Simulation summary

## ceria (ceric oxide), Pb dopant on a Ce site
DD-RSH-CAM results
remark: spin-orbit coupling matters here, and is left out; r2SCAN misplaces the host's 4f levels; not converged with the cell's size; a charge may not be stable
(4+/3+) thermodynamic transition level above the valence band edge: 1.01 eV
(4+/3+) thermodynamic transition level below the conduction band edge: 4.12 eV

## alpha-Al2O3 in R-3c, (V_{O}–Ge_{Al}) defect complex, net spin 1 μB at charge +2 and 0 μB at charge +1
HISS results
remark: one charge is never the lowest (negative U); this method missed its lab check
(2+/+) thermodynamic transition level above the valence band edge: 2.94 eV
(2+/+) thermodynamic transition level below the conduction band edge: 6.51 eV

## AlSb in F-43m, Se on Sb's site
HSE06 results
remark: spin-orbit coupling matters here, and is left out; this method missed its lab check
(+/0) thermodynamic transition level above the valence band edge: 1.56 eV
(+/0) thermodynamic transition level below the conduction band edge: 0.20 eV
experiment: AlSb (F-43m): defect level below the conduction band 0.147 eV (for Se, donor), defect level below the conduction band 0.16 eV (for Se, donor)

## stibnite Sb2S3 in Pnma, As_{i}
DD-RSH-CAM results
remark: a lower state may be missing; a charge may not be stable; an unsure finite-size correction; this method missed its lab check
(5+/3+) thermodynamic transition level above the valence band edge: 0.23 eV
(5+/3+) thermodynamic transition level below the conduction band edge: 1.58 eV